| crystal | space group | system | method | calculated band gap Eg [eV] | experimental value |
|---|---|---|---|---|---|
| AgLuS2 | No. 141 | +1.6% biaxial strain parallel to (100) | HSE06@PBE | 2.0 | - |
| V3WSi2Ge2 | No. 6 | - | vdW-DF-cx | 0.0 | - |
| ScMgSe2I | No. 119 | - | r2SCANh | 2.8 | - |
| Ni3PtSiGe3 | No. 6 | [001] axis strained by -2.4%, remaining dimensions unchanged | DFT (PBEsol) | 0.0 | - |
| Cd3Mg3SeTe5 | No. 156 | +1.2% biaxial strain parallel to (10-10) | DFT (r2SCAN) | 1.1 | - |
| A-type Y2O3 | - | ε_biax = +3% in the (11-20) plane, all other strains zero | GW (G₀W₀@PBEsol) | 5.7 | unstrained Y2O3 (cubic, Ia-3): band gap = 5.6 eV |
| ReTiS2Se2 | No. 187 | ε_biax = -2.25% in the (0001) plane, all other strains zero | LAK | 0.0 | - |
| Nb2W3 | No. 139 | - | LAK | 0.0 | - |
| ordered Si2.5Ge0.5C2 | No. 156 | at 4 GPa | DFT-LDA | 0.0 | - |
| GaAl2N2As | I-4m2 | - | PBE+D3 | 0.0 | - |
| BaC2 | No. 166 | - | DFT (r2SCAN) | 1.8 | - |
| AlB3N4 | No. 187 | at 8 GPa | PBE0 | 5.4 | - |